- a vacancy of S beside a vacancy of S in the same plane in free-standing monolayer 1T-PtS2: rev-vdW-DF2 (remark: an unsure charge correction; such values missed their lab check) charge-state transition level (2+/+) referenced to the VBM -0.65 eV, charge-state transition level (2+/+) under the CBM 2.41 eV, CTL (+2/+1) w.r.t. vacuum -7.21 eV
- diamond cubic Si, interstitial yttrium, in its lowest form at each charge: DD-r2SCAN (remark: the spin is unsure) charge-state transition level (+/0) referenced to the VBM 0.87 eV, pressure dependence of the (+1/0) level above E$_V$, d(E$_T$ − E$_V$)/dP -17 meV/GPa, pressure dependence of the (+1/0) level depth below E$_C$, d(E$_C$ − E$_T$)/dP 0 meV/GPa
- Ru_Hf defect in a free-standing 1T-HfS$_2$ monolayer: r2SCAN+rVV10 + spin-orbit coupling (remark: such values missed their lab check) charge-state transition level (+/0) referenced to the VBM -0.07 eV, charge-state transition level (+/0) under the CBM 1.63 eV, CTL (+1/0) w.r.t. vacuum -6.71 eV, charge-state transition level (0/−) referenced to the VBM 0.63 eV, charge-state transition level (0/−) under the CBM 0.93 eV, CTL (0/-1) w.r.t. vacuum -6.01 eV
- freestanding 1T-SnS$_2$ monolayer with one Pt adatom: r2SCAN+rVV10 (remark: such values missed their lab check) charge-state transition level (2+/+) referenced to the VBM -0.27 eV, charge-state transition level (2+/+) under the CBM 2.23 eV, CTL (+2/+1) w.r.t. vacuum -7.39 eV, charge-state transition level (+/0) referenced to the VBM 0.77 eV, charge-state transition level (+/0) under the CBM 1.19 eV, CTL (+1/0) w.r.t. vacuum -6.35 eV
- S adatom on free-standing monolayer SnS (puckered): dielectric-dependent range-separated hybrid r2SCAN (remark: one charge is never the lowest in HSE06 (negative U); an unsure charge correction; such values missed their lab check) charge-state transition level (2+/+) referenced to the VBM 0.56 eV, charge-state transition level (2+/+) under the CBM 2.52 eV, CTL (+2/+1) w.r.t. vacuum -5.11 eV
- diamond-cubic Ge (Fd-3m), Se on Ge's site: r2SCAN with HSE06 band edges (remark: an unsure finite-size correction; spin-orbit coupling matters here, and is left out; this method missed its lab check) charge-state transition level (+/0) referenced to the VBM 0.52 eV, charge-state transition level (+/0) under the CBM 0.24 eV; vs observed: Ge (Fd-3m): defect level below the conduction band = 0.28 eV (for Se, 300 K, donor)
- zinc blende InP, interstitial titanium: DD-RSH-CAM (remark: a lower state may be missing; less sure for a partly filled d or f shell; this method missed its lab check) charge-state transition level (3+/2+) referenced to the VBM 0.35 eV, charge-state transition level (3+/2+) under the CBM 1.10 eV, charge-state transition level (2+/+) referenced to the VBM 1.37 eV, charge-state transition level (2+/+) under the CBM 0.08 eV
- monoclinic HfO2 (P21/c), Lu on Hf's site, net spin 1 μB at charge 0 and 0 μB at charge -1: hybrid DFT (HSE06) (remark: the same atoms are lower as another defect; the host itself traps this carrier about as well) charge-state transition level (0/−) referenced to the VBM 0.51 eV, charge-state transition level (0/−) under the CBM 5.21 eV
- Zn2SnO4 (P4122), H on O's site, on the 8d site with 3 Zn + 1 Sn neighbours at a mean 2.04 Å: HSE06 + a hydrogenic model with r2SCAN's band mass (remark: the host's gap may be too narrow; this method missed its lab check) charge-state transition level (+/0) referenced to the VBM 3.30 eV, charge-state transition level (+/0) under the CBM 0.03 eV
- β-Si$_3$N$_4$, nitrogen on the silicon site, net spin 1 μB at charge -4 and 0 μB at charge -5: DFT (r2SCAN) (remark: one charge is never the lowest (negative U); the same atoms are lower as another defect; an unsure charge correction; this method missed its lab check) charge-state transition level (4−/5−) referenced to the VBM 4.19 eV, charge-state transition level (4−/5−) under the CBM 0.80 eV
- Nb on Mo's site in free-standing monolayer 2H-MoSe2: hybrid DFT (HSE06) (remark: depends on the cell's size; such values missed their lab check) charge-state transition level (+/0) referenced to the VBM -0.23 eV, charge-state transition level (+/0) under the CBM 2.21 eV, CTL (+1/0) w.r.t. vacuum -5.95 eV
- interstitial In impurity in hydrogenated silicon carbonitride dielectric (amorphous SiCN:H, [H] = 39 at.%), mean over cells' lowest sites: r2SCAN+rVV10 on r2SCAN geometries (remark: not checked against measurements; the glass is a bond-switching model) charge-state transition level (+/0) referenced to the VBM 2.25 eV
- hexagonal La$_2$O$_3$, manganese-for-lanthanum substitution, net spin 3 μB at charge +1 and 4 μB at charge 0, in a metastable form at charge +1: hybrid DFT (HSE06) (remark: one charge is never the lowest (negative U); may be a broken-symmetry spin state; the host itself traps this carrier about as well) charge-state transition level (+/0) referenced to the VBM 0.64 eV, charge-state transition level (+/0) under the CBM 4.60 eV
- substitutional Ti at an inner S site in a freestanding TiS$_3$ monolayer: r2SCAN+rVV10 + spin-orbit coupling (remark: a shallow level, mostly set by the cell's size; depends on the cell's size; the same atoms are lower as another defect; such values missed their lab check) charge-state transition level (+/0) referenced to the VBM 0.25 eV, charge-state transition level (+/0) under the CBM 0.27 eV, CTL (+1/0) w.r.t. vacuum -5.33 eV
- anatase TiO$_2$, boron-for-titanium substitution: r2SCAN with HSE06 band edges (remark: the host's gap is unsure; the carriers probably lie mostly on the host's atoms; this method missed its lab check) charge-state transition level (3+/2+) referenced to the VBM 0.99 eV, charge-state transition level (3+/2+) under the CBM 2.65 eV
- In$_4$AsP$_3$ (#215), interstitial boron, an ordered alloy: hybrid DFT (HSE06) (remark: a charge may not be stable; a lower state may be missing; this method missed its lab check) charge-state transition level (3+/+) referenced to the VBM 0.26 eV, charge-state transition level (3+/+) under the CBM 0.89 eV
- alpha-Ga2O3 (R-3c), Pb on Ga's site: G0W0 from r2SCAN + r2SCAN relaxation energies (remark: spin-orbit coupling matters here, and is left out; a charge may not be stable; the host's gap may be too narrow; not converged with the cell's size; not checked against measurements) charge-state transition level (+/0) referenced to the VBM 3.86 eV, charge-state transition level (0/−) referenced to the VBM 3.73 eV
- Ge adatom on free-standing monolayer GeSe (puckered): rev-vdW-DF2 (remark: such values missed their lab check) charge-state transition level (2+/+) referenced to the VBM -0.04 eV, charge-state transition level (2+/+) under the CBM 1.23 eV, CTL (+2/+1) w.r.t. vacuum -4.76 eV
- α-Al2O3 (R-3c), Br on O's site: r2SCAN with HSE06 band edges (remark: the carriers may be the host's own; a charge may not be stable; the host's gap may be too narrow; this method missed its lab check) charge-state transition level (2+/+) referenced to the VBM 0.55 eV, charge-state transition level (2+/+) under the CBM 7.56 eV
- Te-substitutional In in freestanding ML 2H-MoTe$_2$: r2SCAN+rVV10 + spin-orbit coupling (remark: such values missed their lab check) charge-state transition level (+/0) referenced to the VBM -0.13 eV, charge-state transition level (+/0) under the CBM 1.17 eV, CTL (+1/0) w.r.t. vacuum -5.07 eV, charge-state transition level (0/−) referenced to the VBM 0.67 eV, charge-state transition level (0/−) under the CBM 0.37 eV, CTL (0/-1) w.r.t. vacuum -4.28 eV
- ferroelectric LiNbO$_3$ (#161), interstitial molybdenum: DD-RSH-CAM (remark: a lower state may be missing; less sure for a partly filled d or f shell; the guest may have taken a host atom's site; this method missed its lab check) charge-state transition level (4+/3+) referenced to the VBM 3.70 eV, charge-state transition level (4+/3+) under the CBM 2.59 eV
- zinc blende InSb, magnesium-for-indium substitution: r2SCAN+rVV10 with HSE06 band edges + a hydrogenic model with r2SCAN's band mass (remark: an unsure finite-size correction; spin-orbit coupling matters here, and is left out; this method missed its lab check) charge-state transition level (0/−) referenced to the VBM 0.02 eV, charge-state transition level (0/−) under the CBM 0.34 eV; vs observed: InSb (F-43m): defect level above the valence band = 0.0099 eV (for Mg, acceptor)
- Ge_Sn defect in a free-standing 1T-SnSe$_2$ monolayer: hybrid DFT (HSE06) (remark: such values missed their lab check) charge-state transition level (2+/0) referenced to the VBM 0.17 eV, charge-state transition level (2+/0) under the CBM 1.35 eV, CTL (+2/0) w.r.t. vacuum -6.40 eV
- wurtzite GaN, platinum-for-gallium substitution, net spin 1 μB at charge +2 and 2 μB at charge +1: DFT (r2SCAN) (remark: this method missed its lab check) charge-state transition level (2+/+) referenced to the VBM 0.08 eV, charge-state transition level (2+/+) under the CBM 2.28 eV